Computed values

formula & symmetry & functional & computed E$_{gap}$ [eV] \\
\hline
CH$_{7}$P$_{7}$O$_{4}$ & Pc & HSE06+D3(BJ) & 1.93 \\